HSE06 + Boltzmann transport with a constant relaxation time run on ScCu2Si2 in I4/mmm, no. 139, r2SCAN structure (remark: the same calculation in r2SCAN missed its lab check on Hall coefficients for a constant mean free path) finished: ordinary R_H at 295 K (H ∥ a, low-field limit, negative if electron-like) = 1.88 ×10⁻¹⁰ m³/C, initial slope dρ_H/dB of the ordinary Hall resistivity at 295 K for B ∥ c (negative if electron-like) = 0.359 ×10⁻¹⁰ m³/C, ordinary Hall coefficient R_0 in the weak-field limit at 295 K, averaged over directions (negative for electron-like carriers) = 1.38 ×10⁻¹⁰ m³/C
PBE0-D3(BJ) run on gas-phase reaction Al(acac)3 → Al(acac)2 + acac, acac: acetylacetonato finished: R(Al-O_LG) in the reactant, LG = leaving group = 1.886 Å, Σ(Wiberg-Mayer bond orders) to the leaving ligand = 0.84, QTAIM charge of the leaving ligand in the reactant = -0.86 e, vertical electronic dissociation energy (unrelaxed fragments) = 617 kJ/mol
rev-vdW-DF2//r2SCAN+rVV10 run on clean Si0.75Ge0.25(001)-(2×1), coherently strained to the Si lattice constant (−1.0%), reaction AsH3(g) → AsH2* + H* (dissociative adsorption; AsH2 goes to the Si atom and H to the Ge atom) at the two atoms of one dimer (bare Si and bare Ge), 2.36 nm² cell (remark: r2SCAN+rVV10 missed its lab check on barriers; one random arrangement of the alloy) finished: E_a from the adsorbed state = 0.71 eV, transition-state energy relative to the separated reactants = -0.12 eV, reverse barrier = 1.59 eV
r2SCAN run on interstitial molecular N2 in amorphous InGaZnO4 quenched at 3 K/ps, mean over sites beside voids, Fermi level at the conduction band minimum, against N2 gas (remark: a learned potential made the glass; not checked against measurements; without dispersion) finished: E_form, charge state 0 = 1.01 eV
rev-vdW-DF2//r2SCAN+rVV10 run on monolayer MoS2 with O_S substitutions at a density of 5.7 nm⁻², removal of one surface atom as MoO3(g), 1.40 nm² cell (remark: not checked against measurements; an upper bound) finished: lowest removal energy found among the sites, with any ligands supplied by the surface = 11.84 eV
PBEsol ΔSCF on r2SCAN+rVV10 geometries run on hydroxylated α-cristobalite SiO2(101) (single silanols, 4.9 OH/nm²), Cl atom (in Cl2HHfO2; bonded to Hf; one of 2 alike) of the adsorbed product of the step O-HfCl3* + H2O2 → O-HfCl2(OOH)* + HCl (earlier: HfCl4 binds at O-H and loses Cl as HCl), coverage 0.61 per nm² (remark: not checked against measurements; the product may have lower forms) finished: Cl 2p3/2 core-level shift (CLS) from the line of Cl bound to Hf in gas-phase HfCl4 = -1.31 eV
r2SCAN+rVV10 run on antipolar orthorhombic (Pbca) HfO2 with Y on 3.12% of the cation sites and F on 1.56% of the anion sites, stress-free, one quasi-random Hf31YO63F cell finished: average effective coordination number of F = 3.0, average bond distance of F to its bonded neighbors = 2.207 Å
rev-vdW-DF2//r2SCAN+rVV10 run on amorphous ZrF4 (a-ZrF4), reaction Zr* + F* + Hacac(g) → Zr(acac)* + HF(g) at a top Zr atom (originally bonded to 6 F), 1.39 nm² cell (remark: not checked against measurements; one site of one small amorphous model) finished: ΔE_rxn for the ligand-uptake step = -0.51 eV
HSE06 run on diamond cubic Si in Fd-3m, Al on Si's site next to S on Si's site, charge 0, spin 1/2, about Cs symmetry, nucleus: Al with 3 Si at 2.41 to 2.42 Å and 1 S at 2.43 Å, part of the defect, 4.07 Å from the atom with the most spin (remark: the isotropic part lacks core polarization) finished: isotropic component of the aluminum-27 hyperfine interaction = 0.32 MHz, ²⁷Al anisotropic hyperfine constant b (A∥ = a + 2b) = 1.02 MHz
r2SCAN run on Ni2Al3 in P-3m1, no. 164, copper dopant on a nickel site (CuNi) finished: relaxation volume V_rel calculated with a supercell of 180 lattice sites = 2.3 Å³, d_min(defect–Al) = 2.46 Å, Bader charge of the Cu defect atom = -2.04 e
r2SCAN+rVV10 run on perovskite-structured LaAlO3, (110) film at +2% biaxial strain, space group C2/c, pseudocubic axes a ≤ b (remark: this method missed its lab check; r2SCAN+rVV10 missed a lab check of how strain shifts anatase's soft mode) finished: ω_soft (E ∥ a) = 161 cm⁻¹, b-axis soft-mode frequency = 159 cm⁻¹, soft-mode frequency along the c axis = 159 cm⁻¹, relative contribution of the soft mode to the lattice dielectric constant along a = 0.43, proportion of the ionic dielectric response along b arising from the soft phonon = 0.11, fraction of the c-axis ionic permittivity due to the soft mode = 0.66
r2SCAN run on LaAg3Al2 in P6/mmm, no. 191, r2SCAN structure finished: average carrier speed at the Fermi level = 5.86 ×10⁵ m/s